Calculated properties

[r2SCAN] Lu2C (R-3m), in the Y2C lattice: c13 = 2.64 GPa, c33 = 78.77 GPa, c44 = 16.00 GPa, Voigt-Reuss-Hill Poisson ratio ν_VRH = 0.204, polycrystalline P-wave velocity = 3.250 km/s, transverse acoustic velocity v_T in polycrystalline form = 1.981 km/s
[PBEsol] SnCoMg (P4/nmm): c13 = 57.65 GPa, c33 = 142.2 GPa, c44 = 10.21 GPa, largest atomic spin magnetic moment = 0.099 μB, Voigt-Reuss-Hill Poisson ratio ν_VRH = 0.348
[PBEsol+D3(BJ)] GaNaGeO4 (I-4) (remark: doubtful: it relaxed to a cell whose proportions differ from the given one's by over 8%): c13 = 38.38 GPa, c33 = 38.91 GPa, c44 = 30.35 GPa, Voigt-Reuss-Hill Poisson ratio ν_VRH = 0.290, polycrystalline P-wave velocity = 4.354 km/s, transverse acoustic velocity v_T in polycrystalline form = 2.369 km/s
[PBEsol] SnCdK2Br6 (R3): c13 = 19.68 GPa, c33 = 24.70 GPa, c44 = 8.24 GPa, Voigt-Reuss-Hill Poisson ratio ν_VRH = 0.373, polycrystalline P-wave velocity = 2.906 km/s, transverse acoustic velocity v_T in polycrystalline form = 1.309 km/s
[r2SCAN] BiTlF6 (R-3): c13 = 19.69 GPa, c33 = 52.18 GPa, c44 = 23.35 GPa, polycrystalline P-wave velocity = 2.180 km/s, transverse acoustic velocity v_T in polycrystalline form = 1.277 km/s, Debye temperature from elastic constants = 163.8 K
[r2SCAN] Ge4Sn2STe5 (P3m1): c13 = 18.91 GPa, c33 = 28.45 GPa, c44 = 25.68 GPa, Voigt-Reuss-Hill Poisson ratio ν_VRH = 0.217, polycrystalline P-wave velocity = 3.190 km/s, transverse acoustic velocity v_T in polycrystalline form = 1.918 km/s
[PBEsol] Al2In3P5 (R3m): c13 = 41.70 GPa, c33 = 140.7 GPa, c44 = 32.06 GPa, median optical transition energy = 4.226 eV, Voigt-Reuss-Hill Poisson ratio ν_VRH = 0.288, hardness (Vickers, empirical estimate) = 5.533 GPa
[HSE06] MgLiBN2 (I-4m2): c13 = 67.14 GPa, c33 = 184.1 GPa, c44 = 12.96 GPa, Voigt-Reuss-Hill Poisson ratio ν_VRH = 0.355, polycrystalline P-wave velocity = 8.197 km/s, transverse acoustic velocity v_T in polycrystalline form = 3.891 km/s
[PBEsol] LaLiCdAs2 (P3m1): c13 = 39.16 GPa, c33 = 105.0 GPa, c44 = 37.13 GPa, Voigt-Reuss-Hill Poisson ratio ν_VRH = 0.249, polycrystalline P-wave velocity = 4.364 km/s, transverse acoustic velocity v_T in polycrystalline form = 2.522 km/s
[r2SCAN] Co2RuMgC (P4/mmm): c13 = 46.59 GPa, c33 = 414.6 GPa, c44 = 59.16 GPa, largest atomic spin magnetic moment = 1.210 μB, local orbital moment on the most magnetic species = 0.040 μB, Voigt-Reuss-Hill Poisson ratio ν_VRH = 0.305
[r2SCAN] Fe5Ge (P4/mmm): c13 = 111.7 GPa, c33 = 280.7 GPa, c44 = 73.39 GPa, largest atomic spin magnetic moment = 2.895 μB, Voigt-Reuss-Hill Poisson ratio ν_VRH = 0.324, polycrystalline P-wave velocity = 5.457 km/s
[vdW-DF2] MnNb2Zr (P4/mmm): c13 = 119.2 GPa, c33 = 162.6 GPa, c44 = 51.88 GPa, Voigt-Reuss-Hill Poisson ratio ν_VRH = 0.376, polycrystalline P-wave velocity = 5.089 km/s, transverse acoustic velocity v_T in polycrystalline form = 2.270 km/s